| crystal | symmetry | system | theory | remark | result |
|---|---|---|---|---|---|
| Pb3CrO6 | Cmc21 | - | Meep, on r2SCAN+U with the gap of HSE06 | - | polarization extinction ratio (PER) of the wire grid at 248 nm 17.3 dB; wire-grid polarizer transmittance at 248 nm 56 % |
| NaLi2Pb3 | P6/mmm | - | Meep, on r2SCAN | - | polarization extinction ratio (PER) of the wire grid at 248 nm 16.4 dB; wire-grid polarizer transmittance at 248 nm 43 % |
| Fe3Co | No. 123 | - | Meep, on r2SCAN | - | polarization extinction ratio (PER) of the wire grid at 248 nm 21.7 dB; wire-grid polarizer transmittance at 248 nm 51 % |
| Sc4Ag3Ga | No. 229 | gap: HSE06, wavelength: 248, period: 100, width: 30, height: 150 | an index that was given by hand | with an index that was given by hand | polarization extinction ratio (PER) of the wire grid at 248 nm 14.2 dB; wire-grid polarizer transmittance at 248 nm 41 %; refractive index n of the film at 248 nm 1.51; thin-film extinction coefficient (k) at λ = 248 nm 1.29 |